Simulation summary

(101) surface of α-cristobalite SiO2 with 4.9 Q³ silanols/nm², band of the O-H stretch of hydrogen-bonded OH bonded to Si (one mode per cell) at the reacting site after the step Hf-O-H* + TiCl4 → Hf-O-TiCl3* + HCl (earlier: HfCl4 binds at O-H and loses Cl as HCl, then H2O replaces the grafted group's Cl with OH, releasing HCl (three times)), computational cell 1.6 nm² in area / PBEsol (remark: the product may have lower forms) / average length of the bonds undergoing the stretching vibration 0.992 Å